compound  case  functional  remark  σp (direct multiphonon, 300 K, q = 0) [cm²]  σp (direct multiphonon, 150 K, q = 0) [cm²]  σp (direct multiphonon, 450 K, q = 0) [cm²]  direct multiphonon rate coefficient for hole capture at room temperature into the defect with initial charge q = 0 [cm³/s]  apparent activation energy Eσ for hole capture at charge 0, from the cross-section near 300 K [eV]
antiferrodistortive strontium titanate  Hg_Ti, M_tot = 1 μ_B at q = +1, M_tot = 0 μ_B at q = 0, metastable state at q = +1  HSE06 + one-dimensional multiphonon theory  one charge is never the lowest (negative U); depends on the cell's size; may include a distortion of the host itself; from an extrapolated curve; such values missed their lab check badly, and real capture can be far faster  2.7e-15  4.1e-15  2.1e-15  1.8e-08  -0.02